Calculated properties

At the r2SCAN level, the (110) surface of Sc5SiTe4 (I4/m) (ending in Te over Sc and Te) shows a surface energy of 0.54 J/m². At the r2SCAN level, a (10-11) slab of rhombohedral Ba2NH (#166) (a half-occupied layer of H termination above Ba) shows a surface energy of 0.50 J/m². At the r2SCAN+rVV10 level, a (001) slab of monoclinic Ba8PdO2 (#12) (O termination above Ba) shows a surface energy of 0.37 J/m². At the r2SCAN level, a (10-11) slab of hexagonal Mn3Ge (2 Mn termination above MnGe) shows a surface energy of 1.49 J/m². According to r2SCAN+rVV10, the (111) surface of C7H9BrCuN (C2/c) (ending in H (out of CH2) over half a plane of H, HBr (out of H2Br), half a plane of C2H2, H (out of H2Br), half a plane of H, CH, 2 H, CH (out of CH2), C, 2 C, CuC, 3 H, C, N and CuCH2Br) has a surface energy of 0.16 J/m². According to r2SCAN, a (111) slab of monoclinic BiNbO4 (#15) (O termination above O and BiO2) has a surface energy of 0.57 J/m². At the r2SCAN+U level, the (110) surface of Ba2NiRhO6 (Fm-3m) (ending in 2 O over Ba2NiRhO2) shows a surface energy of 1.07 J/m². According to r2SCAN, the (001) surface of LaTmO3 (Pnma) (ending in 2 O over O) has a surface energy of 1.29 J/m².